crystal & space group & case & method & vacuum work function [eV] \\
\hline
rhombohedral Ti$_2$Ru$_3$Sb$_2$(11-20) surface & R3m & 10.9 Å thick & DFT-PBEsol & 4.12 \\
tetragonal Ca$_5$Ga(101) surface & P4/mmm & 10.9 Å thick & optB88-vdW & 1.60 \\
TaRh2Zn & I4/mmm & (100) surface, 6.1 Å film & HISS+SOC & 4.52 \\
Pd$_6$AuZn$_2$ & - & film with its surfaces parallel to the (010) planes, ~11 Å slab cut parallel to the {001} planes of the tetragonal parent structure & DFT-r2SCAN & 4.89 \\